1. L21 SnNi<sub>2</sub>Nb, gallium on the tin site (Ga<sub>Sn</sub>), 1 in 8: WC (remark: doubtful: it includes the strain energy of another functional's geometry) substitution energy E<sub>sub</sub> -0.91 eV